With r2SCAN, we obtain for Ta4Ge [Cmmm, #65] a formation enthalpy of -0.1 eV per atom.

With r2SCAN+rVV10, we obtain for AgCu2SbO4 [Pm] a formation enthalpy of -0.9 eV per atom.

With r2SCAN, we obtain for YMo3N6 [P6_3/mcm, #193] a formation enthalpy of -0.7 eV per atom.

With r2SCAN, we obtain for CsAl2I7 [Pnma] a formation enthalpy of -1.0 eV per atom.

With r2SCAN+rVV10, we obtain for Mn3P2 [C2/m, #12] a formation enthalpy of -0.6 eV per atom.

With r2SCAN, we obtain for Cd6BeNiCr16S32 [Cm, #8] a formation enthalpy of -1.0 eV per atom.

Calculations on BiScTe3 [R3m, #160] with r2SCAN+rVV10 yield a formation enthalpy of -0.8 eV per atom.

With r2SCAN+rVV10, we obtain for In20As9N11 [P2_1, #4] (no spin) a formation enthalpy of -0.2 eV per atom.